{"formula": "Ag4SeS", "sg": "P4mm", "xc": "DFT-r2SCAN", "remark": "signs depend on the cell's orientation", "piezoelectric tensor component e15 [C m⁻²]": -0.12, "piezoelectric tensor component e31 [C m⁻²]": 0.03, "piezoelectric tensor component e33 [C m⁻²]": 0.05}